Computed values

At the DFT-PBEsol level, TlBiTe2 (space group C2/m) shows a lattice constant a of 7.796 Å, a lattice constant b of 4.501 Å, a lattice constant c of 8.125 Å, a density of 8.221 g/cm³, a mean distance to the nearest neighbour of 3.188 Å and a mean distance from Te to its 6 nearest neighbours of 3.236 Å. In the lab, TlBiTe2 (rhombohedral, R-3m) shows a density of 8.06 g/cm³ (experimental density). At the DFT-PBEsol level, AlCuAg (space group F-43m, #216) shows a lattice constant a of 5.831 Å, a density of 6.647 g/cm³ and a mean distance to the nearest neighbour of 2.525 Å.